First-principles data

When HfNb3N4 in No. 221 is calculated with LAK (remark: doubtful: it includes the strain energy of another functional's geometry), the excess enthalpy over a mechanical mixture of Fm-3m HfN and Fm-3m NbN is -20.17 meV atom⁻¹.